DFT results

## V$_{2}$Sn (space group I4/mmm, #139), -2% biaxial strain in the (100) plane
HSE06 results
volume: 15 Å³ per atom

## CsIrO$_{2}$ (space group P$\bar{3}$m1, #164)
AK13 results
mean electron mass: 0.67 electron masses

## HfMo$_{3}$C$_{2}$N$_{2}$ (space group P3m1, #156)
r²SCAN results
density: 10.03 g/cm³
mean distance to the nearest neighbour: 2.194 Å
lattice constant a: 2.940 Å
lattice constant c: 11.47 Å
mean distance from the Mo site to its 6 nearest neighbours: 2.198 Å

## Nb$_{6}$Cr (space group C2/m, #12), +1% uniaxial strain along [100], other dimensions held
HSE12s results
density of states within about 0.2 eV of the Fermi level: 0.929 states/eV per atom
energy relative to the unstrained cell: 1.251 meV/atom
uniaxial stress, positive in tension: 2.583 GPa

## GaGe (space group Cm)
HISS results
volume: 21 Å³ per atom

## NbSi$_{2}$ (niobium disilicide) (space group Cmcm, #63)
HSE06 results
lowest optical phonon at the zone centre (negative if imaginary): 106.9 cm⁻¹

## AgTeF6 (space group Fm-3m)
r²SCAN results
density of states within about 0.2 eV of the Fermi level: 0.175 states/eV per atom

## NiZnTe (space group P4/nmm, #129)
LDA results
volume: 16 Å³ per atom